Computed values

Hf₃Ge₂ (1 0 0) surface (P4/mbm, no. 127), 14.2 Å film by DFT-r2SCAN → electronic density of states near the Fermi level (within about 0.2 eV) 0.676 states/eV per atom
CoNiCu (1 0 0) surface (C2/m, no. 12), 18.3 Å film by DFT-PBE → electronic density of states near the Fermi level (within about 0.2 eV) 1.021 states/eV per atom, spin polarisation of the electronic states near the Fermi level -66.47 %, maximum atom-resolved spin moment 1.727 μB
rutile VO2 (P42/mnm), (100) surface, 6.8 Å film by DFT-PBEsol → electronic density of states near the Fermi level (within about 0.2 eV) 0.428 states/eV per atom, spin polarisation of the electronic states near the Fermi level 75.88 %, maximum atom-resolved spin moment 1.443 μB
GePb3C3Sn (P3m1) by r2SCAN+rVV10 → electronic density of states near the Fermi level (within about 0.2 eV) 0.144 states/eV per atom
B27-titanium monoboride (0 0 1) surface, 6.8 Å film by DFT-PBE → electronic density of states near the Fermi level (within about 0.2 eV) 0.786 states/eV per atom
PdPtGe₂ (1 0 0) surface (Pmn2₁, no. 31), 3.6 Å film by DFT-PBE → electronic density of states near the Fermi level (within about 0.2 eV) 0.369 states/eV per atom
GdZnSi (P6̄m2, no. 187) by DFT-PBEsol → electronic density of states near the Fermi level (within about 0.2 eV) 0.472 states/eV per atom, average Fermi velocity 4.714 10⁵ m/s, spin polarisation of the electronic states near the Fermi level -21.17 %, maximum atom-resolved spin moment 6.869 μB
NiSi₂ (nickel disilicide), (111)-oriented slab, about 9 Å thick by DFT-r2SCAN → electronic density of states near the Fermi level (within about 0.2 eV) 0.269 states/eV per atom
Fe₂Ni₃, (100)-oriented slab, about 7 Å thick ({211} on the underlying cubic axes), with Pd for the outermost Ni by DFT-r2SCAN → electronic density of states near the Fermi level (within about 0.2 eV) 0.796 states/eV per atom, spin polarisation of the electronic states near the Fermi level -64.77 %, maximum atom-resolved spin moment 3.160 μB
Ti₂C (dititanium carbide) (R3̄m, no. 166), (112̄0) surface plane, 4.6 Å film by DFT-PBE → electronic density of states near the Fermi level (within about 0.2 eV) 1.223 states/eV per atom
ZrTiN (0 1 0) surface (Cmmm, no. 65), 15.4 Å film by DFT-PBE → electronic density of states near the Fermi level (within about 0.2 eV) 0.833 states/eV per atom
AlBNSb (112̄0) surface (R3m, no. 160), 5.1 Å film by DFT-PBEsol → electronic density of states near the Fermi level (within about 0.2 eV) 0.240 states/eV per atom
CuAl₄ (0 0 1) surface (C2/m, no. 12), 5.9 Å film by DFT-PBE → electronic density of states near the Fermi level (within about 0.2 eV) 0.410 states/eV per atom
PbSi₂Ge₃ (1 0 0) surface (I4̄m2, no. 119), 8.2 Å film by DFT (LDA) → electronic density of states near the Fermi level (within about 0.2 eV) 0.372 states/eV per atom
TiAl3-type NbGa₃ by optB86b-vdW → electronic density of states near the Fermi level (within about 0.2 eV) 0.153 states/eV per atom
Mo₂CoS₄ (0 0 1) surface (C2/m, no. 12), 10.8 Å film by DFT-r2SCAN → electronic density of states near the Fermi level (within about 0.2 eV) 0.687 states/eV per atom